Calculations on a P-for-S substitution (P$_\text{S}$) (site 2 of 2) in Hf$_2$TaS$_4$Se$_2$ in P-3m1, trigonal (1-in-16 replacement) with rVV10 yield a density of states within about 0.4 eV of the Fermi energy of 0.285 states/eV per atom. With r2SCAN meta-GGA, we obtain for a Fe-for-Co substitution (Fe$_\text{Co}$) in NbRuCoAg in Pmmm, orthorhombic (1-in-8 replacement) a density of states within about 0.4 eV of the Fermi energy of 0.568 states/eV per atom, a spin polarization near the Fermi level of -18.40 %, a net spin magnetic moment per cell of 9.426 μ_B and a largest local spin magnetic moment μ$_{spin}$ of 2.672 μ_B. With LDA (VWN), we obtain for Nb$_3$Co in Pm-3n, cubic a density of states within about 0.4 eV of the Fermi energy of 1.073 states/eV per atom. Calculations on YRh$_6$Si$_4$ in P-6m2, hexagonal with r2SCAN meta-GGA yield a density of states within about 0.4 eV of the Fermi energy of 0.352 states/eV per atom.